Calculated properties

compound, space group, system, method, result
Al3 B2 N3 P2, R3m, -, r²SCAN, crystal density 3.020 g/cm3; average distance from each atom to its closest neighbor 1.834 Å; a-axis length 3.133 Å; lattice parameter c 40.07 Å; B-site bond distance averaged over the first neighbor shell 1.802 Å
F6 In2 V1, C2/m, "AFM, alternating (110) planes", PBEsol, crystal density 4.488 g/cm3; average distance from each atom to its closest neighbor 1.979 Å
Mg1 Ni1 Zr1, P6̄2m, -, PBEsol, crystal density 5.723 g/cm3; average distance from each atom to its closest neighbor 2.628 Å; a-axis length 7.118 Å; lattice parameter c 3.456 Å; Ni-site bond distance averaged over the first neighbor shell 2.679 Å
Cd1 K1 Na1 P1 Sb1 Zn1, P3m1, -, r²SCAN, crystal density 4.085 g/cm3; average distance from each atom to its closest neighbor 2.830 Å; a-axis length 4.442 Å; lattice parameter c 9.341 Å; mean distance between the phosphorus site and the 3 closest atoms 2.570 Å